Simulation summary

YB<sub>2</sub>C<sub>2</sub> (space group No. 55), temperature: 1600; PET-MAD; average linear CTE (300–1600 K, MD with a universal MLIP): 6.1 ppm/°C; max-to-min spread Δα of the unit-cell axial expansivities between 300 and 1600 K in MD simulations using a universal potential: 3.9 ppm/°C
Zr<sub>3</sub>InC (space group No. 221), temperature: 1600; PET-MAD; average linear CTE (300–1600 K, MD with a universal MLIP): 7.8 ppm/°C; max-to-min spread Δα of the unit-cell axial expansivities between 300 and 1600 K in MD simulations using a universal potential: 0.0 ppm/°C
Al4CO4 (space group Cmc21), temperature: 1600; PET-MAD; average linear CTE (300–1600 K, MD with a universal MLIP): 5.4 ppm/°C; max-to-min spread Δα of the unit-cell axial expansivities between 300 and 1600 K in MD simulations using a universal potential: 2.9 ppm/°C
ZrReBe (space group No. 62), temperature: 1600; PET-MAD; average linear CTE (300–1600 K, MD with a universal MLIP): 9.1 ppm/°C; max-to-min spread Δα of the unit-cell axial expansivities between 300 and 1600 K in MD simulations using a universal potential: 6.6 ppm/°C
TiOsP (space group No. 189), temperature: 1600; PET-MAD; average linear CTE (300–1600 K, MD with a universal MLIP): 10.8 ppm/°C
W<sub>4</sub>Mo (space group No. 87), temperature: 1600; PET-MAD; average linear CTE (300–1600 K, MD with a universal MLIP): 6.0 ppm/°C; max-to-min spread Δα of the unit-cell axial expansivities between 300 and 1600 K in MD simulations using a universal potential: 0.1 ppm/°C